Calculated properties

Formula  Space group  Case  Method  Result
Al3AsSe3  Cm  temperature: 300, grain: 1  DFT (r2SCAN)  lattice thermal conductivity along c at 300 K by the Boltzmann equation in r2SCAN 8.23 W/(m K)
CuMg2InS4  Pmn2_1  temperature: 300  DFT (r2SCAN)  lattice thermal conductivity along c at 300 K by the Boltzmann equation in r2SCAN 6.39 W/(m K); rise in the lattice thermal conductivity in r2SCAN at 300 K with one isotope of each element 0.76 %